{"formula": "a 2-atom Sb cluster on 4H-SiC(0001), with one H on each top Si atom", "case": "lowest flat-lying form", "xc": "r2SCAN+rVV10", "shortest Sb-Sb distance within the cluster [Å]": 2.48, "shortest distance to a surface H atom [Å]": 3.23, "net Bader charge on the cluster [e]": 0.03, "net Hirshfeld spin moment on the cluster [μB]": 0.0, "adhesion energy against the free cluster frozen in this shape (positive if bound) [eV]": 0.22}